DFT results

| compound | case | functional | remark | result |
|---|---|---|---|---|
| gaseous CF3CO2 | - | ωB97M-V//ωB97X-D3(BJ) | not checked against measurements | adiabatic electron affinity (EA_a) 4.45 eV |
| intermediate in the aqueous cleavage of the Si-N bond of Si(OH)3-N(SiH3)2 (a cluster model of silicon nitride) by water (helped by NH3) | 3 further explicit waters, etchant at 1 mol/L, associative path; at this point: adduct | B3LYP-D4/C-PCM | - | length of the Si–N bond to the leaving group 1.770 Å |